Compound	Symmetry	Case	Method	Result
MoW₂S₆	#8	free-standing 2D crystal, thickness of 3 layers	HSE06@PBE	computed band gap 1.66 eV
Sn₂Si₆C₇Ge	#156	-	DFT-PBE	heat of formation 0.29 eV per atom